Calculated properties

## BiSbOTe2 (Cmc21)
HSE06 results
calculated band gap: 0.59 eV

## MnFe₃Co₃Pt (#99)
HSE06 results
remark: not the ground state; doubtful: it relaxed to a cell whose proportions differ from the given one's by over 8%
calculated band gap: 0.00 eV